GaSiSe in R-3m by DFT (r2SCAN) -> electron effective mass m* 0.33 m0